Computed values

mBEEF gives a neutral Se_Pt center in a sheet of Pt₂MnSe₆ (27 atoms/cell) a net μ_spin per cell of 9 Bohr magnetons and a highest spin moment of any atom of 3.411 Bohr magnetons.
optB88-vdW gives a Sb_Co center in monoclinic cobalt metaborate (C2/c) (Sb doping level: 25%) (remark: not the ground state) a net μ_spin per cell of 8 Bohr magnetons and a highest spin moment of any atom of 2.431 Bohr magnetons.
mBEEF gives a Rh_Pt center (site 3 of 3) in a sheet of Pt₃VS₂Se₆ (Rh doping level: 16.7%) a net μ_spin per cell of 1 Bohr magnetons and a highest spin moment of any atom of 1.379 Bohr magnetons.
r²SCAN gives a Mn_Tl center in orthorhombic TlNaO (Pmmn) (1 in every 8 substituted) (remark: doubtful: the moment doesn't fit the electron count, so bands are partly filled on this k-mesh) a net μ_spin per cell of 5.036 Bohr magnetons and a highest spin moment of any atom of 3.895 Bohr magnetons.
r²SCAN gives a Bi_Cu center in rhombohedral CuScO₂ (1 in every 7 substituted) a net μ_spin per cell of 2 Bohr magnetons.
vdW-DF2 predicts that an As_Se center in orthorhombic AgYBaS₂Se (Cmcm) (1 in every 6 substituted) (remark: doubtful: the moment doesn't fit the electron count, so bands are partly filled on this k-mesh) has a net μ_spin per cell of 0.646 Bohr magnetons and a highest spin moment of any atom of 0.253 Bohr magnetons.
r2SCAN+SOC gives C substituting for O (6-fold site) in Ba3SrTa2O9 (P-3m1) (11.1% C) a net μ_spin per cell of 1.999 Bohr magnetons and a maximum absolute m_orb over all atomic sites of 0.010 Bohr magnetons.
TASK gives Pb substituting for V in VNbO4 (C2/c) (1 in 4) a net μ_spin per cell of 5 Bohr magnetons and a highest spin moment of any atom of 1.941 Bohr magnetons.
GGA-PBEsol gives a neutral Sn interstitial in Cs2SnHgBr6 (Fm-3m) (40-atom cell) (remark: doubtful: the moment doesn't fit the electron count, so bands are partly filled on this k-mesh) a net μ_spin per cell of 1 Bohr magnetons and a highest spin moment of any atom of 0.408 Bohr magnetons.
HSEsol gives a neutral V_I center (site 1 of 2) in beta-bismuth(I) iodide (24 atoms/cell) a net μ_spin per cell of 1 Bohr magnetons and a highest spin moment of any atom of 0.170 Bohr magnetons.
r²SCAN predicts that a neutral V_As center in triclinic GaBa₂AsO (P1̄) (30 atoms/cell) has a net μ_spin per cell of 1 Bohr magnetons and a highest spin moment of any atom of 0.029 Bohr magnetons.
LDA gives a Br_O center in α-cristobalite germanium oxide (P4₁2₁2) (1 in every 16 substituted) a net μ_spin per cell of 1 Bohr magnetons and a highest spin moment of any atom of 0.574 Bohr magnetons.
HSE predicts that a neutral Liᵢ center in triclinic MnCsTe₂ (P1̄) (32 atoms/cell) (remark: doubtful) has a net μ_spin per cell of 0.000 Bohr magnetons and a highest spin moment of any atom of 4.314 Bohr magnetons.
r²SCAN gives Sn substituting for P in LaCrP2O8 (P-3) (1 in 6) a net μ_spin per cell of 8 Bohr magnetons and a highest spin moment of any atom of 2.269 Bohr magnetons.
TASK predicts that an In_Mo center in wolframite-type magnesium molybdate (P2/c) (1 in every 4 substituted) has a net μ_spin per cell of 3 Bohr magnetons and a highest spin moment of any atom of 0.750 Bohr magnetons.
LDA gives Hg substituting for In (site 2 of 3) in In3Al5P6As2 (Pm) (1 in 6) (remark: doubtful) a net μ_spin per cell of 0.001 Bohr magnetons and a highest spin moment of any atom of 0.000 Bohr magnetons.
GGA-PBEsol gives a vanadium-on-Sn substitution in rhombohedral SnSrS₃ (R3̄) (1 in every 6 substituted) a net μ_spin per cell of 1 Bohr magnetons and a highest spin moment of any atom of 0.858 Bohr magnetons.
r2SCAN+D3(BJ)-ATM predicts that a Ba_Y center in orthorhombic lanthanum yttriate (Ba doping level: 12.5%) has a net μ_spin per cell of 1 Bohr magnetons and a highest spin moment of any atom of 0.587 Bohr magnetons.
GGA-PBEsol gives a P_Ta center in monoclinic Ta₂Mn₂O₇ (C2/m) (1 in every 6 substituted) (remark: not the ground state) a net μ_spin per cell of 30 Bohr magnetons and a highest spin moment of any atom of 4.263 Bohr magnetons.
GGA-PBEsol gives a Fe_Si center (site 5 of 5) in triclinic CaSi₂O₅ (1 in every 8 substituted) a net μ_spin per cell of 4 Bohr magnetons and a highest spin moment of any atom of 2.879 Bohr magnetons.
r2SCAN+D3(BJ) predicts that a Ge_Al center (4-fold site) in monoclinic Al₂CaSiO₆ (Cc) (1 in every 8 substituted) has a net μ_spin per cell of 1 Bohr magnetons and a highest spin moment of any atom of 0.165 Bohr magnetons.
r2SCAN+rVV10 predicts that a Re_Zn center in hexagonal zinc telluride (P6₄22) (1 in every 12 substituted) has a net μ_spin per cell of 1 Bohr magnetons and a highest spin moment of any atom of 0.792 Bohr magnetons.
HSE predicts that Bi substituting for Ca in BaCaMn2O5 (P4/mmm) (1 in 4) (remark: not the ground state) has a net μ_spin per cell of 33 Bohr magnetons and a highest spin moment of any atom of 3.587 Bohr magnetons.
LDA predicts that a P_O center in monoclinic AgNCO (P2₁/m) (1 in every 8 substituted) has a net μ_spin per cell of 0.994 Bohr magnetons and a highest spin moment of any atom of 0.380 Bohr magnetons.
r²SCAN predicts that a F_O center (site 2 of 2) in rhombohedral SnCr₂ZnO₆ (R3) (1 in every 24 substituted) has a net μ_spin per cell of 24.93 Bohr magnetons and a highest spin moment of any atom of 2.895 Bohr magnetons.
SCAN+rVV10 gives a neutral In vacancy (site 1 of 6) in In3Se2S (P3m1) (36-atom cell) (remark: doubtful: the moment doesn't fit the electron count, so bands are partly filled on this k-mesh) a net μ_spin per cell of 0.556 Bohr magnetons and a highest spin moment of any atom of 0.061 Bohr magnetons.
r2SCAN-L gives a Br_O center in gamma-dimagnesium silicate (1 in every 32 substituted) a net μ_spin per cell of 1 Bohr magnetons and a highest spin moment of any atom of 0.226 Bohr magnetons.
GGA-PBEsol predicts that a Bi_Te center (site 2 of 3) in triclinic K₂Sb₂SeTe₃ (P1) (1 in every 12 substituted) has a net μ_spin per cell of 1 Bohr magnetons and a highest spin moment of any atom of 0.322 Bohr magnetons.
LDA gives a Cd_Al center (next to 8 Al and 4 W) in tetragonal Al₈AgWTi₂ (P4mm) (1 in every 16 substituted) (remark: doubtful) a net μ_spin per cell of 0.001 Bohr magnetons.
LDA gives a neutral V_N center in hexagonal calcium nitride chloride (P6₃/mmc) (32 atoms/cell) (remark: doubtful) a net μ_spin per cell of 0.000 Bohr magnetons and a highest spin moment of any atom of 0.000 Bohr magnetons.
MGGAC predicts that a neutral V_Ga center (site 1 of 2) in monoclinic AlGa₃In₄P₈ (Cm) (32 atoms/cell) (remark: doubtful: the moment doesn't fit the electron count, so bands are partly filled on this k-mesh) has a net μ_spin per cell of 1.111 Bohr magnetons and a highest spin moment of any atom of 0.350 Bohr magnetons.
optPBE-vdW predicts that a neutral V_O center (2-fold site) in trigonal FeCsS₂O₈ (P3̄) (36 atoms/cell) (remark: not the ground state) has a net μ_spin per cell of 15 Bohr magnetons and a highest spin moment of any atom of 4.029 Bohr magnetons.